First-principles data

Pd6TeS5 (space group R32)
functional: DFT-PBEsol
density of states within about 0.4 eV of the Fermi level: 0.562 states/eV per atom

Sc4SnBiN2 (space group P-6m2), neutral Bi on the Sn site, supercell size: 32 atoms
functional: HSEsol
density of states within about 0.4 eV of the Fermi level: 0.396 states/eV per atom

Y5Bi4S (space group I4/m)
functional: DFT (LDA)
density of states within about 0.4 eV of the Fermi level: 0.284 states/eV per atom

Ru4Rh3 (space group P63/m), neutral Ru monovacancy (next to 5 Rh and 7 Ru), supercell size: 28 atoms
functional: DFT-PBEsol
density of states within about 0.4 eV of the Fermi level: 1.041 states/eV per atom

Ca2Pt3Cu (space group R-3m)
functional: DFT-r2SCAN
density of states within about 0.4 eV of the Fermi level: 0.465 states/eV per atom
shear modulus (Hill average): 54.76 GPa
Young's modulus (Hill average): 143.9 GPa
elastic constant C11: 226.6 GPa
elastic constant C12: 99.63 GPa
elastic constant C13: 75.55 GPa

Ca3Cu6As3Sb2P (space group P31m)
functional: AM05
density of states within about 0.4 eV of the Fermi level: 0.575 states/eV per atom

V6W (space group P-1)
functional: DFT-PBEsol
density of states within about 0.4 eV of the Fermi level: 1.435 states/eV per atom

Ta2PdS6 (space group C2/m)
functional: MS0
density of states within about 0.4 eV of the Fermi level: 0.089 states/eV per atom

Ti2MnTe6 (space group P-3m1), neutral Mn-on-Ti antisite, 36-atom cell
functional: r2SCAN+rVV10
density of states within about 0.4 eV of the Fermi level: 0.432 states/eV per atom
spin polarisation near the Fermi level: 40.24 %
net spin moment of the cell: 16.18 μB
largest spin moment on one atom: 3.850 μB

Pd2BiO4 (space group P-1), Pb substituting for Pd (site 3 of 4), 1 in 8
functional: DFT (LDA)
density of states within about 0.4 eV of the Fermi level: 0.200 states/eV per atom

CaAuZn2Ge (space group I4mm), neutral Ge on the Au site, supercell size: 25 atoms
functional: DFT-HSE06
density of states within about 0.4 eV of the Fermi level: 0.257 states/eV per atom

TaNbMoP3 (space group Cm)
functional: r2SCAN+SOC
density of states within about 0.4 eV of the Fermi level: 0.373 states/eV per atom

YNi4Cu8 (space group C2/m), neutral Cu vacancy (10-fold site), 26-atom cell
functional: DFT-PBEsol
density of states within about 0.4 eV of the Fermi level: 0.659 states/eV per atom

Sc2Rh5P2 (space group P4/mmm)
functional: DFT-r2SCAN
density of states within about 0.4 eV of the Fermi level: 0.488 states/eV per atom

VSnS4 (space group Imma)
functional: DFT (LDA)
density of states within about 0.4 eV of the Fermi level: 0.568 states/eV per atom
spin polarisation near the Fermi level: 37.80 %
largest spin moment on one atom: 0.836 μB

ZrPt6Zn5 (space group Cmmm)
functional: DFT-PBEsol
density of states within about 0.4 eV of the Fermi level: 0.256 states/eV per atom
shear modulus (Hill average): 72.70 GPa
Young's modulus (Hill average): 194.5 GPa
Poisson's ratio (Hill average): 0.338
longitudinal speed of sound in a polycrystal: 4.442 km/s
transverse speed of sound in a polycrystal: 2.200 km/s